First-principles data

| Crystal | Symmetry | System | Method | Result |
|---|---|---|---|---|
| Ge3Si | R-3m | biaxial ε_∥ = +1%, (0001) plane | PBEsol | volume 22 Å³ per atom |
| LaPd2Ge2 | I4/mmm | uniaxial strain ∥ [001]: -3% | optB88-vdW | density of states within about 0.2 eV of the Fermi level 0.500 states/eV per atom; energy relative to the unstrained cell 4.281 meV/atom; uniaxial stress, positive in tension -2.340 GPa |